Formula	Symmetry	System	Method	a_iso(¹⁷O) [MHz]	Uniaxial hyperfine constant b of the oxygen-17 nucleus (A∥ = a + 2b) [MHz]	¹⁷O quadrupole coupling constant [MHz]	η	Voronoi atomic spin population ρ [electrons]	Site-projected net spin of p character (PAW sphere) [electrons]
HfZrO4	Pc	Ta on Hf's site next to interstitial O, polar orthorhombic phase, Hf and Zr in alternate (001) planes, charge -2, spin 1/2, about C1 symmetry, nucleus: O with 2 Zr at 2.01 to 2.17 Å and 1 Ta at 2.10 Å, 2.1 Å from the atom with the most spin	DFT-HSE06	1.16	-4.54	2.53	0.49	0.043	0.009